crystal	symmetry	functional	remark	enthalpy of formation [eV atom⁻¹]
Cs2Al2Sb2S	C2/m	DFT (r2SCAN)	-	-0.8
Ti2VSi6	C222	DFT-LDA	doubtful: it includes the strain energy of another functional's geometry	-0.6
Ca2C3	Pnnm	PET-OMat-S (machine-learned potential)	-	-0.2
Ti2WAl	P4/mmm	r2SCAN+rVV10	-	-0.3
ordered Ta1.5Nb0.5CSe2	Cm	rVV10	-	-0.7
ZrScRu2Co4C2	I4/mmm	DFT (PBEsol)	-	-0.3
Ga2Al2N3As	Cmm2	SCAN	doubtful: it includes the strain energy of another functional's geometry	-0.6
VRuP	F-43m	DFT (PBEsol)	-	-0.5
CuC2N2S2	C2/m	DFT-LDA	doubtful: it includes the strain energy of another functional's geometry	0.3
CuAsO4	I-4	DFT (r2SCAN)	doubtful: two programs disagree under PBEsol	-0.9
ZnTi	P4/nmm	hybrid DFT (HSE06)	doubtful: it includes the strain energy of another functional's geometry	-0.1
Cu3C	P6322	MACE-MPA-0 (machine-learned potential)	-	0.5
Ga4B3As7	R3m	PET-OMAD-S (machine-learned potential)	-	0.0
Ba2Ni2Pt	P-3m1	DFT (r2SCAN)	-	-0.3
Sr2SbBr	I41/amd	PET-OMAD-S (machine-learned potential)	-	-1.5
Lu5YO9	P31m	OFR2	-	-3.6
Fe4Sn3	I4/mmm	DFT (r2SCAN)	-	0.2
BaAuInGe2	I-4m2	hybrid DFT (HSE06)	doubtful: it includes the strain energy of another functional's geometry	-0.4
ordered Ta0.5Nb0.5SSe	P3m1	r2SCAN+rVV10	-	-1.1
Ge3Si7	R3m	AM05	-	0.0
NbVW	P4/nmm	hybrid DFT (HSE06)	-	0.0
Lu6N3S2O	C2/m	r2SCAN+rVV10	-	-2.3
Ti2Hg	I4/mmm	RPA@r2SCAN	-	-0.1
ScCoSi	P4/nmm	hybrid DFT (HSE06)	-	-0.7